Computed values

Calculations on intact Ge–Ge bond close to the GeO₂/Ge(001) interface (1.1 Å into the Ge from interface 1, total charge 0, reaction: Ge-Ge + HF → Ge-F + H-Ge) with RPBE (remark: one path at one site in one model; not checked against measurements) yield an energy of the initial state relative to the neutral site alone and HF in the gas of 0.21 eV and an energy of the final state relative to the neutral site alone and HF in the gas of 1.66 eV.